With DFT-PBEsol, we obtain for Al3BAs3Sb (space group Amm2) (-3% uniaxial strain along [001], other dimensions held) an energy relative to the unstrained structure of 7.480 meV atom⁻¹ and a σ (uniaxial, tension positive) of -3.665 GPa.
Calculations on trigonal La2STeH2 (space group P-3m1) (+2% uniaxial strain parallel to [1-100]) with PET-MAD-S 1.6+D3(BJ) (machine-learned potential) yield an energy relative to the unstrained structure of 2.772 meV atom⁻¹ and a σ (uniaxial, tension positive) of 2.165 GPa.
Calculations on rhombohedral AlIn6As6P (space group R3m) ((0001) biaxial strain, ε = -1%) with DFT (r2SCAN) yield an energy relative to the unstrained structure of 2.302 meV atom⁻¹ and an avg. in-plane stress (+ = tension) of -1.363 GPa.
With rev-vdW-DF2, we obtain for Bi2Sb4SeTe8 (space group Cm) (+1.2% biaxial strain in the (001) plane) an energy relative to the unstrained structure of 1.824 meV atom⁻¹ and an avg. in-plane stress (+ = tension) of 0.734 GPa.
Calculations on orthorhombic Cr2IrSbO8 (space group Cmmm) (-1.5% uniaxial strain parallel to [001]) with CHGNet 0.3.0 (machine-learned potential) yield an energy relative to the unstrained structure of 1.878 meV atom⁻¹ and a σ (uniaxial, tension positive) of -3.531 GPa.
With PET-OMat-S+D3(BJ) (machine-learned potential), we obtain for Cs2K4I5Br (space group Amm2) (+1.8% shear strain between [001] and [010]) an energy relative to the unstrained structure of 0.104 meV atom⁻¹ and a σ_shear of 0.042 GPa.
With SevenNet-l3i5 (machine-learned potential), we obtain for trigonal Ga2Ni2LaMg (space group P-3m1) ((0001) biaxial strain, ε = +0.8%) an energy relative to the unstrained structure of 1.155 meV atom⁻¹ and an avg. in-plane stress (+ = tension) of 1.273 GPa.
With PET-OMat-S (machine-learned potential), we obtain for K2NiF4-type calcium orthogermanate ((001) biaxial strain, ε = -0.75%) an energy relative to the unstrained structure of 0.981 meV atom⁻¹ and an avg. in-plane stress (+ = tension) of -1.754 GPa.